Simulation summary

We ran r²SCAN on KCu₂Sc₃Se₆ (C2/m, no. 12) and found that its average Bader charge of K is 0.87 e, its average Bader charge of Cu is 0.32 e, its average Bader charge of Sc is 1.78 e and its average Bader charge of Se is -1.14 e.